DFT-HSE06 run on 4H-carborundum, nearest-neighbor Oᵢ–Fᵢ pair, 4H, q = 0, S = 1/2, approx. Cs point group (remark: this charge is never the stable one) finished: N↑ − N↓ summed over all C atoms = 0.80 electrons, N↑ − N↓ summed over all F atoms = 0.04 electrons, N↑ − N↓ summed over all O atoms = 0.06 electrons, N↑ − N↓ summed over all Si atoms = 0.10 electrons
PBEsol on HSE06 geometries run on elemental silicon, nearest-neighbor Cᵢ–C_Si pair, 0 charge state, S = 1, approximate D2d symmetry finished: N↑ − N↓ summed over all C atoms = 0.94 electrons, N↑ − N↓ summed over all Si atoms = 1.06 electrons
r²SCAN on HSE06 geometries run on alpha-quartz silicon dioxide, nearest-neighbor Cuᵢ–C_O pair, Q = +1, S = 1, ~C1 (remark: the ground state is unsure) finished: N↑ − N↓ summed over all C atoms = 1.12 electrons, N↑ − N↓ summed over all Cu atoms = 0.54 electrons, N↑ − N↓ summed over all O atoms = 0.29 electrons, N↑ − N↓ summed over all Si atoms = 0.06 electrons
PBEsol on HSE06 geometries run on C [Fd-3m], interstitial C next to interstitial H, charge 0, spin 1/2, about Cs symmetry finished: N↑ − N↓ summed over all C atoms = 1.00 electrons, N↑ − N↓ summed over all H atoms = 0.00 electrons